* orthorhombic Zr3S4 (Amm2, no. 38), nonmagnetic calculation: r2SCAN crystal density 4.78 g/cm^3, E_coh 5.94 eV atom⁻¹, density of states at the Fermi level 0.352 per eV per atom
* cubic Hf2CrCo20B6 (Fm-3m, no. 225): r2SCAN formation enthalpy -0.21 eV atom⁻¹
* tetragonal Y4SiS3 (I4/mmm, no. 139): r2SCAN formation enthalpy -2.00 eV atom⁻¹
* tetragonal Zr2WN2 (P4/nmm, no. 129): r2SCAN shear modulus 160 GPa, elastic modulus 401 GPa
* orthorhombic Sc2OsC2 (Pnma, no. 62): r2SCAN+rVV10 spin polarization P of the electric current (P < 0 for minority spin) 0.00 %, square root of the Fermi-surface average of v_F² 2.68 10⁵ m/s, lowest Drude plasma frequency in any crystal direction 2.07 eV, ρλ 20.1 10⁻¹⁶ Ω m², best-axis ρλ product 13.3 10⁻¹⁶ Ω m², ρ × λ (worst-case axis) 32.0 10⁻¹⁶ Ω m²
* cubic Ba2CePtO6 (Fm-3m, no. 225): r2SCAN wavenumber of the strongest IR band 546 1/cm, IIR of the most intense line 8239 km/mol per formula unit, total IR intensity per unit volume 73.83 km/mol per Å³, strength of the most intense infrared absorption line normalised to the summed strength of all lines 74 %, highest zone-centre vibrational wavenumber excluding the longitudinal-optical (LO) shift 722 1/cm
* cubic Ti4O3N (Pm-3m, no. 221): r2SCAN net magnetic moment μ 0.03 μB/atom
* monoclinic La2ZnSnO6 (P2_1/c, no. 14): r2SCAN formation enthalpy -2.78 eV atom⁻¹
* tetragonal HgZnO2 (I-4m2, no. 119): r2SCAN r2SCAN electronic dielectric constant 4.88
* orthorhombic Pt2GeO6 (Pnnm, no. 58): QSGW smallest direct gap from quasiparticle self-consistent GW 3.07 eV
* Li2BaNb4O8 (P21/m): r2SCAN+rVV10 mean atomic volume 11.6 A^3/atom
* triclinic SrPbLa2Ni2Ru2O12 (P1, no. 1): r2SCAN shear modulus 60 GPa, elastic modulus 160 GPa
* HfZrO (P21/c): r2SCAN intraband plasma energy at the r2SCAN level 2.59 eV, line resistivity at 8 nm linewidth and 300 K (square cross-section, r2SCAN) 48.5 uOhm cm, electrical resistivity due to phonon scattering at 77 K, calculated with Ziman's formula and the r2SCAN functional 5.68 uOhm cm, Drude momentum relaxation time at T = 300 K calculated with r²SCAN 17.2 fs, temperature coefficient of the phonon-limited resistivity at 300 K in r2SCAN 0.383 % per K, resistivity anisotropy ρ_max/ρ_min 1.87
* CsBaCuO2 (Pnma), temperature: 300: Boltzmann equation in PET-MAD, on a structure that the potential relaxed and DFT didn't direction-averaged lattice thermal conductivity at 300 K from the phonon BTE with a machine-learning interatomic potential 1.83 W m⁻¹ K⁻¹, highest principal lattice thermal conductivity at 300 K from the Peierls–Boltzmann equation with a machine-learned force field 2.05 W m⁻¹ K⁻¹, smallest principal value of the MLIP-based BTE lattice thermal conductivity tensor at 300 K 1.60 W m⁻¹ K⁻¹, κL,max/κL,min at 300 K (MLIP, BTE) 1.28, orientation-averaged phonon thermal conductivity at 300 K excluding phonon-isotope scattering (BTE with MLIP force constants) 1.83 W m⁻¹ K⁻¹, average phonon linewidth as a percentage of frequency at 300 K from a BTE calculation with a machine learning potential (MLP) 4.12 %
* cubic ZnRh2Se4 (Fd-3m, no. 227), temperature: 600, carriers: electrons, doping: 19: strained cells' stresses (r2SCAN+rVV10) longitudinal modulus used as AMSET input 151 GPa
* rhombohedral palladium disulfide (R-3m, no. 166): r2SCAN+rVV10 net magnetic moment μ 0.00 μB/atom
* orthorhombic silver indium disulfide: r2SCAN formation enthalpy -0.57 eV atom⁻¹
* rhombohedral AgIn3Te5 (R3, no. 146): r2SCAN+rVV10 net magnetic moment μ 0.00 μB/atom
* hexagonal Mg6B2N (P-6m2, no. 187): r2SCAN mean atomic volume 15.4 A^3/atom
* orthorhombic NaAgSbAs (Pna2_1, no. 33): HSE06 calculated band gap 0.74 eV
* In8SnO8 (Fm-3m), (100) surface: r2SCAN surface formation energy 0.46 J/m^2
* orthorhombic Sr2CuAlO5 (Ima2, no. 46), wavelength: 555, thickness: 200: r2SCAN, from the optical spectrum intraband plasma energy ħω_p 1.61 eV
* LaAuSn (F-43m): r2SCAN bulk modulus 75 GPa
* tetragonal ZnBe4Se5 (I-4, no. 82), temperature: 300, grain: 20: Boltzmann equation in r2SCAN κl,avg (300 K, phonon BTE, r2SCAN) 25.62 W m⁻¹ K⁻¹, r2SCAN BTE phonon thermal conductivity κph in the direction of poorest heat conduction at 300 K 25.36 W m⁻¹ K⁻¹, ratio of largest to smallest principal lattice thermal conductivity at 300 K from the phonon Boltzmann equation at the r²SCAN level 1.02, mean ratio of phonon line width to phonon frequency at 300 K (DFT-BTE, r2SCAN) 0.44 %, ratio of coherence conductivity κc to total lattice thermal conductivity κL at 300 K (BTE with the r2SCAN functional) 0.40 %, r2SCAN orientationally averaged lattice thermal conductivity κ_lat for 20 nm grains at 300 K 4.5 W m⁻¹ K⁻¹
* trigonal Ga2GeSe (P-3m1, no. 164): HSE06 mean atomic volume 25.0 A^3/atom
* AgScS2 (R-3m): G₀W₀@r2SCAN hole Fermi-surface complexity factor from one-shot GW 2.3, minimum directional hole effective mass (G₀W₀) 0.60 m_e, hole mass mh at the G_0W_0 level (max. over directions) 0.61 m_e, assured Fermi surface complexity factor for holes from G0W0 1.4, assured valence-band density of states effective mass in the G0W0 approximation 0.69 m_e
* CoTaNb2O5 (Amm2): Meep, on r2SCAN+U WGP extinction ratio at 365 nm 17.7 dB, WGP transmission T (λ = 365 nm) 66 %
* HfTa8Pt8AuAl9 (P31m): r2SCAN crystal density 12.04 g/cm^3, energy above the convex hull of competing phases 56 meV per atom, E_coh 6.35 eV atom⁻¹
* rhombohedral KFe(SeO3)2 (R-3, no. 148): r2SCAN+U maximum magnetic moment on an individual atom 4.05 μ_B, magnetic polarization J 0.00 T, magnetic energy difference ΔE = E_other − EFM (lowest-energy other order) -18 meV per magnetic atom
* rhombohedral zirconium(IV) selenide (R-3m, no. 166): rev-vdW-DF2 mean atomic volume 26.0 A^3/atom
* (11-20)-oriented trigonal Mg2HgSe3 surface (P3m1, no. 156): r2SCAN E_vac − E_VBM 5.91 eV
* trigonal VBe2C2 (P-3m1, no. 164): r2SCAN shear modulus 230 GPa, elastic modulus 522 GPa